Computed values

According to r2SCAN+rVV10, Fe₂MnPt₈ (C2/m) has a magnetization M of 1.22 Bohr magnetons per atom. At the DFT-PBEsol level, a (100) slab of CoIr₂Mo (I4/mmm) (5.7 Å film) shows a magnetization M of 0.34 Bohr magnetons per atom. At the OFR2 level, Co₁₀CrTi (P1) (remark: doubtful) shows a magnetization M of 0.83 Bohr magnetons per atom. At the TM level, a (100)-oriented slab of Co₂MoPt (about 7 Å thick, with Ni for the outermost Co) shows a magnetization M of 0.24 Bohr magnetons per atom. According to DFT-PBEsol, FeNb₅ (Cmmm) has a magnetization M of 0.04 Bohr magnetons per atom. At the DFT-HSE06 level, Ni₂PdRh₂ (Immm) (remark: doubtful: the cell isn't fully relaxed) shows a magnetization M of 0.98 Bohr magnetons per atom. According to DFT-r2SCAN, a (001) slab of Co₇Nb₂ (C2/m) (17.5 Å film) (remark: doubtful) has a magnetization M of 1.07 Bohr magnetons per atom. According to DFT-PBEsol, a sheet of Zr3VS8 (R-3m) (1 layer) has a magnetization M of 0.08 Bohr magnetons per atom. At the DFT-r2SCAN level, a (100)-oriented slab of CaO₃V (about 8 Å thick, with Se for the outermost O) shows a magnetization M of 0.20 Bohr magnetons per atom. According to r2SCAN-L, AlCa₆FeO₂ (Fm-3m) (remark: doubtful) has a magnetization M of 0.10 Bohr magnetons per atom. At the BEEF-vdW level, a (110) slab of CoIrSc₂ (Fm-3m) (6.7 Å film) (remark: doubtful) shows a magnetization M of 0.07 Bohr magnetons per atom. According to DFT-PBEsol, Mg₃Rh₄V (P4/mmm) has a magnetization M of 0.02 Bohr magnetons per atom.